Task: estimate the r2SCAN result for ReTcB₄ (space group No. 51).
Answer: average volume per atom 9.0 Å³ per atom

Task: estimate the HSE06 result for Ti2TeO6 (space group Pbcn) (remark: without LO-TO splitting).
Answer: highest Γ-point phonon frequency 885 1/cm

Task: estimate the r2SCAN result for Ir₃AlGe₃ (space group No. 92).
Answer: net spin moment 0.00 Bohr magnetons per atom

In the lab, WO3 (P21/c) shows a smallest direct gap of 3.5 eV (direct optical gap, photoelectrochemical). In the lab, WO3 (monoclinic, P21/c) shows a density of 7.2 g/cm³.
Task: estimate the HSE06 result for WO₃ (space group No. 147).
Answer: calculated minimum vertical gap between the valence and conduction bands 3.91 eV, mass density 6.76 g/cm^3 and energy relative to competing phases 8 meV per atom

Q: What does r2SCAN+U give for MnGa3O6 (space group P1)?
A: The average volume per atom is 9.8 Å³ per atom.

Task: estimate the r2SCAN, quasi-harmonic to first order result for Y₄Ga₂O₉ (space group No. 14).
Answer: average linear CTE at 300 K (r2SCAN) 6.3 ppm/°C, r²SCAN mean coefficient of linear thermal expansion (CLTE) between 300 and 1000 K 7.5 ppm/°C, r2SCAN Grüneisen parameter γ at 300 K 1.09 and α_V B_T (300 K, r²SCAN) 2.53 MPa/K

Q: What does r2SCAN give for Zr₂CoGa₈ (space group No. 123)?
A: The mass density is 7.41 g/cm^3, the energy relative to competing phases is 9 meV per atom, the cohesive energy is 3.97 eV/atom and the electronic DOS g(E_F) is 0.36 per eV per atom.

Q: What does r2SCAN give for KNaTa₂O₆ (space group No. 225)?
A: The modulus of rigidity (G) is 129 GPa and the Young's modulus of elasticity is 322 GPa.